- Th2Y2Yb [R-3m]: DFT (r2SCAN) net magnetization 0.15 μB/atom
- BeLiCl3 [C2/m]: r²SCAN+rVV10 net magnetization 0.00 μB/atom
- Ga2CsGe3SiTe2 [Amm2]: DFT (r2SCAN) net magnetization 0.00 μB/atom
- Ag3CsSe2 [C2/m]: r²SCAN+rVV10 net magnetization 0.00 μB/atom
- Sn2InSr [P4/mmm]: DFT (r2SCAN) net magnetization 0.00 μB/atom
- PbSrBr2F2 [P4mm]: DFT (r2SCAN) net magnetization 0.00 μB/atom
- ferruccite (NaBF4): DFT-PBEsol net magnetization 0.00 μB/atom
- ZnP4 [P21/c]: r²SCAN+rVV10 net magnetization 0.00 μB/atom
- HfMo2O8 [P4/nnc]: PBE0 net magnetization 0.00 μB/atom
- InNi2Tm4Ge4 [C2/m]: DFT (r2SCAN) (remark: 4f moments left out) net magnetization 0.00 μB/atom
- OsMoNb2 [Fm-3m]: DFT (r2SCAN) net magnetization 0.00 μB/atom
- Al2LiNaTe4 [I-4]: r²SCAN+rVV10 net magnetization 0.00 μB/atom
- Lu4NH4 [P-3m1]: r²SCAN+rVV10 net magnetization 0.00 μB/atom
- Al2GaMg6 [P-62m]: DFT (r2SCAN) net magnetization 0.00 μB/atom
- InCa2N [Cmcm]: r²SCAN+rVV10 net magnetization 0.00 μB/atom
- BeNbB [P-6m2]: DFT (r2SCAN) net magnetization 0.00 μB/atom
- HfBaS3 [P63mc]: DFT (r2SCAN) net magnetization 0.00 μB/atom
- Pb2GeTeSe2 [P3m1]: r²SCAN+rVV10 net magnetization 0.00 μB/atom
- KCu10Se2 [P4/mmm]: DFT (r2SCAN) net magnetization 0.00 μB/atom
- WNb3S8 [R3m]: optB86b-vdW net magnetization 0.00 μB/atom
- W4TbC4 [I4/m]: DFT (r2SCAN) (remark: 4f moments left out) net magnetization 0.00 μB/atom
- Ba3Sn2O7 [I4/mmm]: hybrid DFT (HSE06) net magnetization 0.00 μB/atom
- Mn2SbAs [P-6m2]: DFT (r2SCAN) net magnetization 1.87 μB/atom
- SrO2 [I4/mmm]: DFT (r2SCAN) net magnetization 0.00 μB/atom